We ran r2SCAN+rVV10 on amorphous Ti49Ta31Al20 oxide (remark: a learned potential made the glass) and found that its mean Born charge (Al) is 3.34 e, its mean Born charge (O) is -2.41 e, its mean Born charge (Ta) is 6.07 e and its mean Born charge (Ti) is 4.92 e.
When a-Pb0.5Bi0.3Te0.2O1.35 is calculated with r2SCAN+rVV10 (remark: a learned potential made the glass), the mean Born charge (Bi) is 3.79 e, the mean Born charge (O) is -2.43 e, the mean Born charge (Pb) is 2.89 e and the mean Born charge (Te) is 3.54 e.
When a-Si0.63Sr0.21K0.16O1.55 is calculated with r2SCAN+rVV10 (remark: a learned potential made the glass), the mean Born charge (K) is 1.19 e, the mean Born charge (O) is -1.69 e, the mean Born charge (Si) is 3.06 e and the mean Born charge (Sr) is 2.39 e.
We ran r2SCAN+rVV10 on amorphous hafnium aluminum oxynitride (Hf0.64Al0.36O1.301N0.346) (remark: a learned potential made the glass) and found that its mean Born charge (Al) is 2.96 e, its mean Born charge (Hf) is 4.75 e, its mean Born charge (N) is -2.91 e and its mean Born charge (O) is -2.39 e.
We ran r2SCAN+rVV10 on a-In0.92Si0.08Ox (remark: a learned potential made the glass) and found that its mean Born charge (In) is 3.25 e, its mean Born charge (O) is -2.11 e and its mean Born charge (Si) is 3.23 e.
When a-InSnZnOx (In:Sn:Zn = 52:28:20) is calculated with r2SCAN+rVV10 (remark: a learned potential made the glass), the mean Born charge (In) is 3.28 e, the mean Born charge (O) is -2.11 e, the mean Born charge (Sn) is 3.99 e and the mean Born charge (Zn) is 2.16 e.
We ran r2SCAN+rVV10 on a-Ti0.86Ta0.14Ox (remark: a learned potential made the glass) and found that its mean Born charge (O) is -2.66 e, its mean Born charge (Ta) is 6.81 e and its mean Born charge (Ti) is 5.31 e.
We ran r2SCAN+rVV10 on amorphous Ta76Ba15Ge9 oxide (remark: a learned potential made the glass) and found that its mean Born charge (Ba) is 2.91 e, its mean Born charge (Ge) is 4.01 e, its mean Born charge (O) is -2.35 e and its mean Born charge (Ta) is 5.85 e.
When a-Ta0.38Ga0.26Ti0.22Si0.14O2.06 is calculated with r2SCAN+rVV10 (remark: a learned potential made the glass), the mean Born charge (Ga) is 3.25 e, the mean Born charge (O) is -2.23 e, the mean Born charge (Si) is 3.77 e, the mean Born charge (Ta) is 5.82 e and the mean Born charge (Ti) is 4.64 e.
When a-Ge0.32Se0.28Te0.21S0.19 is calculated with r2SCAN+rVV10 (remark: a learned potential made the glass), the mean Born charge (Ge) is 2.40 e, the mean Born charge (S) is -1.67 e, the mean Born charge (Se) is -1.35 e and the mean Born charge (Te) is -0.36 e.
When amorphous Sn45In42Zn13 oxide is calculated with r2SCAN+rVV10 (remark: a learned potential made the glass), the mean Born charge (In) is 3.35 e, the mean Born charge (O) is -2.12 e, the mean Born charge (Sn) is 4.03 e and the mean Born charge (Zn) is 2.23 e.
When amorphous silicon boron aluminum lanthanum oxynitride (Si0.72B0.11Al0.1La0.07O0.969N0.594) is calculated with r2SCAN+rVV10 (remark: a learned potential made the glass), the mean Born charge (Al) is 2.79 e, the mean Born charge (B) is 1.99 e, the mean Born charge (La) is 3.82 e, the mean Born charge (N) is -2.18 e, the mean Born charge (O) is -1.85 e and the mean Born charge (Si) is 3.22 e.
We ran r2SCAN+rVV10 on a-S0.41Ge0.31In0.18Te0.1 (remark: a learned potential made the glass) and found that its mean Born charge (Ge) is 2.25 e, its mean Born charge (In) is 3.14 e, its mean Born charge (S) is -2.53 e and its mean Born charge (Te) is -2.03 e.
We ran r2SCAN+rVV10 on a-Ta0.71Y0.29O2.21 (remark: a learned potential made the glass) and found that its mean Born charge (O) is -2.40 e, its mean Born charge (Ta) is 5.76 e and its mean Born charge (Y) is 4.09 e.
When amorphous Hf74Ta18Ge8 oxide is calculated with r2SCAN+rVV10 (remark: a learned potential made the glass), the mean Born charge (Ge) is 3.82 e, the mean Born charge (Hf) is 5.06 e, the mean Born charge (O) is -2.42 e and the mean Born charge (Ta) is 5.58 e.
We ran r2SCAN+rVV10 on amorphous Si69Ti13B11Al7 oxide (remark: a learned potential made the glass) and found that its mean Born charge (Al) is 2.72 e, its mean Born charge (B) is 2.33 e, its mean Born charge (O) is -1.70 e, its mean Born charge (Si) is 3.34 e and its mean Born charge (Ti) is 3.92 e.
We ran r2SCAN+rVV10 on a-Sn0.59Al0.25Ga0.16O1.79 (remark: a learned potential made the glass) and found that its mean Born charge (Al) is 2.96 e, its mean Born charge (Ga) is 3.06 e, its mean Born charge (O) is -2.03 e and its mean Born charge (Sn) is 4.08 e.
We ran r2SCAN+rVV10 on amorphous silicon calcium yttrium oxynitride (Si0.72Ca0.17Y0.11O0.906N0.579) (remark: a learned potential made the glass) and found that its mean Born charge (Ca) is 2.43 e, its mean Born charge (N) is -2.27 e, its mean Born charge (O) is -1.94 e, its mean Born charge (Si) is 3.17 e and its mean Born charge (Y) is 3.62 e.
When a-Zn0.5Ge0.3W0.2O1.7 is calculated with r2SCAN+rVV10 (remark: a learned potential made the glass), the mean Born charge (Ge) is 3.49 e, the mean Born charge (O) is -1.88 e, the mean Born charge (W) is 5.02 e and the mean Born charge (Zn) is 2.25 e.
We ran r2SCAN+rVV10 on a-Al0.53Si0.28Li0.11Sr0.08O1.49 (remark: a learned potential made the glass) and found that its mean Born charge (Al) is 2.65 e, its mean Born charge (Li) is 1.08 e, its mean Born charge (O) is -1.73 e, its mean Born charge (Si) is 3.08 e and its mean Born charge (Sr) is 2.44 e.
When amorphous Si59B29Al7Ba5 oxide is calculated with r2SCAN+rVV10 (remark: a learned potential made the glass), the mean Born charge (Al) is 2.68 e, the mean Born charge (B) is 2.20 e, the mean Born charge (Ba) is 2.54 e, the mean Born charge (O) is -1.61 e and the mean Born charge (Si) is 3.21 e.
When amorphous Si63Zn25Al12 oxide is calculated with r2SCAN+rVV10 (remark: a learned potential made the glass), the mean Born charge (Al) is 2.67 e, the mean Born charge (O) is -1.67 e, the mean Born charge (Si) is 3.16 e and the mean Born charge (Zn) is 2.01 e.
When a-TaNbOx (Ta:Nb = 76:24) is calculated with r2SCAN+rVV10 (remark: a learned potential made the glass), the mean Born charge (Nb) is 6.33 e, the mean Born charge (O) is -2.57 e and the mean Born charge (Ta) is 6.43 e.
When amorphous Si76Al24 oxide is calculated with r2SCAN+rVV10 (remark: a learned potential made the glass; the cells have voids), the mean Born charge (Al) is 2.60 e, the mean Born charge (O) is -1.61 e and the mean Born charge (Si) is 3.18 e.
When a-Zn0.69W0.19Ge0.12O1.5 is calculated with r2SCAN+rVV10 (remark: a learned potential made the glass), the mean Born charge (Ge) is 3.35 e, the mean Born charge (O) is -1.94 e, the mean Born charge (W) is 5.01 e and the mean Born charge (Zn) is 2.24 e.
We ran r2SCAN+rVV10 on a-As0.38Se0.37Te0.25 (remark: a learned potential made the glass) and found that its mean Born charge (As) is 1.47 e, its mean Born charge (Se) is -1.35 e and its mean Born charge (Te) is -0.24 e.
We ran r2SCAN+rVV10 on a-Si0.58La0.16Ti0.15B0.11O1.86 (remark: a learned potential made the glass) and found that its mean Born charge (B) is 2.27 e, its mean Born charge (La) is 3.95 e, its mean Born charge (O) is -1.85 e, its mean Born charge (Si) is 3.39 e and its mean Born charge (Ti) is 3.96 e.
When a-Si0.68Li0.21Y0.11O1.63 is calculated with r2SCAN+rVV10 (remark: a learned potential made the glass), the mean Born charge (Li) is 1.06 e, the mean Born charge (O) is -1.70 e, the mean Born charge (Si) is 3.19 e and the mean Born charge (Y) is 3.53 e.
We ran r2SCAN+rVV10 on a-Se0.93As0.07 (remark: a learned potential made the glass) and found that its mean Born charge (As) is 1.46 e and its mean Born charge (Se) is -0.10 e.
We ran r2SCAN+rVV10 on amorphous Si36Ge8Se56 (remark: a learned potential made the glass) and found that its mean Born charge (Ge) is 1.19 e, its mean Born charge (Se) is -1.28 e and its mean Born charge (Si) is 1.73 e.
We ran r2SCAN+rVV10 on a-Se0.49Ge0.3As0.21 (remark: a learned potential made the glass) and found that its mean Born charge (As) is 0.43 e, its mean Born charge (Ge) is 2.23 e and its mean Born charge (Se) is -1.52 e.
We ran r2SCAN+rVV10 on amorphous Ga64In36 oxide (remark: a learned potential made the glass) and found that its mean Born charge (Ga) is 2.94 e, its mean Born charge (In) is 3.25 e and its mean Born charge (O) is -2.05 e.